Simulation summary

[r2SCAN+rVV10] PbSi3C3Sn (space group Pm), -2% isotropic strain within the (001) plane: volume = 15.4 Å³/atom
[r²SCAN] SrPdRuGe2 (space group I-4m2): density of states within about 0.2 eV of the Fermi level = 0.311 states/eV per atom, Drude plasma energy (mean over directions) = 3.842 eV, Drude plasma energy (in the basal plane) = 3.482 eV, Drude plasma energy (along c) = 4.478 eV, resistivity times mean free path, ρλ (mean over directions) = 20.91 10⁻¹⁶ Ω m², resistivity times mean free path, ρλ (in the basal plane) = 23.23 10⁻¹⁶ Ω m²
[HSE] TaNbCo4B4 (space group Cmmm): formation energy = -0.36 eV/atom
[r²SCAN] CsNbS3 (space group Amm2) (remark: doubtful: it relaxed to a cell whose proportions differ from the given one's by over 8%): transverse speed of sound in a polycrystal = 1.566 km/s, elastic Debye temperature = 167.2 K
[HSE] Pb2SnS3 (space group Immm), +1.5% isotropic strain within the (010) plane: calculated smallest direct gap = 0.476 eV, energy relative to the unstrained cell = 5.186 meV/atom, mean in-plane stress, positive in tension = 2.048 GPa
[MN15-L] VO (space group P-62m): magnetic moment = 0.50 μB/atom
[DSH] CaHgF4 (space group P4/mmm), 1 + 1 superlattice: calculated band gap = 6.95 eV
[r²SCAN] NaLi5O6 (space group Cm): hole mass (harmonic mean over directions) = 2.983 m_e, highest zone-centre vibration of the computed cell = 882.7 cm⁻¹, energy of mixing from LiO and NaO in the C2/m structure = 16.99 meV/atom